Computed values

* tetragonal Hf2N2O (I4/mmm, #139), As_O defect, substitution level 1/5: WC calculated largest energy gap near the Fermi level 0.940 eV, calculated HOMO-LUMO energy gap ΔE_HL 0.000 eV
* hexagonal Ti3Se4 (P63/m, #176), N_Se defect (6-fold site), 6.25% N doping: DFT-PBEsol density of states within about 0.4 eV of the Fermi energy 0.568 states/eV per atom